Simulation summary

| Crystal | Space group | Case | Functional | Remark | Result |
|---|---|---|---|---|---|
| Sb2STe2 | P2/m | +2% uniaxial strain along [010] | r²SCAN+rVV10 | - | volume 30 Å³ per atom |
| C₈H₈OS₂ | P-1 | - | HSE06+D3(BJ) | doubtful: the cell isn't fully relaxed | m_e* 4.03 m_e |
| Ag₂PbGeS₃Se | P2₁ | - | HSE06 | - | volume 24 Å³ per atom |
| TiNb₂N₃ | Immm | (100) biaxial strain, ε = -1.5% | PET-OMat-S (machine-learned potential) | - | E_strain 7.394 meV atom⁻¹; half-trace of the in-plane stress tensor (compression negative) -7.560 GPa |
| Sn₂Cr | P6₂22 | - | LAK | doubtful: it includes the strain energy of another functional's geometry | enthalpy of formation 0.4 eV per atom |
| C6H5NO3 | P21/m | - | HSE06+D3 | - | calculated energy band gap 3.9 eV |
| Al₂B₄N₃As₃ | Amm2 | - | r2SCAN | - | m_e* 0.43 m_e |
| Al₃In₂PAs₄ | Imm2 | - | evGW0@r²SCAN | - | calculated energy band gap 1.9 eV |
| OsAl2B2 | P4/mbm | - | PBEsol | - | DOS near E_F (about ±0.2 eV) 0.249 states/eV per atom; Voigt–Reuss–Hill shear modulus 130.5 GPa; E_VRH 330.6 GPa; elastic stiffness c11 551.0 GPa; elastic stiffness c12 120.2 GPa; elastic stiffness c13 99.52 GPa |
| Cs2NaYbF6 | Fm-3m | - | r²SCAN+rVV10 | - | m_e* 0.44 m_e |
| Ti₂SrEuO₆ | I-42m | P = 4 GPa | mBEEF | - | magnetic moment 0.7 Bohr magnetons per atom |
| MoNiMn₂O₆ | R3 | - | r2SCAN | doubtful | volume 10 Å³ per atom |